Calculated properties

## La2Rh2Au [P2/m, No. 10]
PBEsol results
atomic volume: 22.1 Å³/atom

## Ta5Mo2 [C2/m, No. 12]
PET-OMat-S (machine-learned potential) results
atomic volume: 17.5 Å³/atom

## Cs2TaBr2Cl2I2 [Fmmm, No. 69]
HSE12s results
atomic volume: 38.9 Å³/atom

## SrCuAs [P4/nmm, No. 129]
PBEsol results
atomic volume: 21.3 Å³/atom